Compound  Space group  Case  Theory  Remark  Result
titanium(II) fluoride  No. 225  -  PW91  -  maximum site-projected spin moment 1.515 Bohr magnetons
TiNiGe  F-43m  on the lattice of TiPtGe  PBEsol  -  maximum site-projected spin moment 0.000 Bohr magnetons
titanium(II) bromide  No. 225  -  PBEsol  -  maximum site-projected spin moment 1.621 Bohr magnetons
CoNi₃Al₄  No. 229  -  PBEsol  doubtful  maximum site-projected spin moment 0.553 Bohr magnetons
HfNi₂  No. 227  at the lattice parameters of YNi₂  PBEsol  -  maximum site-projected spin moment 0.000 Bohr magnetons; ν_VRH 0.288; speed of sound (longitudinal, polycrystalline) 4.242 km s⁻¹; S-wave velocity of the polycrystalline material 2.313 km s⁻¹; Debye characteristic temperature from elastic data 313.5 K
CoTe  P63/mmc  on the lattice of RhTe  HSE06  -  maximum site-projected spin moment 1.526 Bohr magnetons